{"formula": "Ti4C2TeSe", "sg": "P-6m2", "xc": "r²SCAN", "bulk modulus K [GPa]": 159}
{"formula": "AuPF6", "sg": "C2/c", "xc": "r²SCAN", "remark": "doubtful: it relaxed to a cell whose proportions differ from the given one's by over 8%", "electron band mass [mₑ]": 0.83}
{"formula": "CuUBa2S6", "sg": "Fm-3m", "xc": "HSE06", "remark": "doubtful: it includes the strain energy of another functional's geometry", "E_form [eV atom⁻¹]": -1.45}
{"formula": "U3Si", "sg": "I4/mmm", "xc": "MACE-MPA-0 (machine-learned potential)", "lowest optical phonon frequency at Γ (imaginary shown as negative) [cm-1]": 30.76}
{"formula": "Ti2ZrHfS4Se4", "sg": "C2/m", "case": "at 2 GPa", "xc": "PET-MAD-S 1.6+D3(BJ) (machine-learned potential)", "volume [Å^3/atom]": 21.0}
{"formula": "B-Ta2O5", "sg": "C2/c", "case": "+2.25% uniaxial strain along [100]", "xc": "GW (G₀W₀@r2SCAN)", "calculated energy gap [eV]": 4.48, "experiment": "unstrained Ta2O5 (phase not stated): band gap = 4.0 eV"}
{"formula": "In2ZnLu6", "sg": "P-62m", "xc": "PET-OMat-S (machine-learned potential)", "remark": "without LO-TO splitting", "highest-frequency Γ mode without LO–TO splitting [cm-1]": 141}
{"formula": "PdFeSe4", "sg": "C2/m", "case": "spins parallel", "xc": "rev-vdW-DF2+SOC", "calculated energy gap [eV]": 0.00}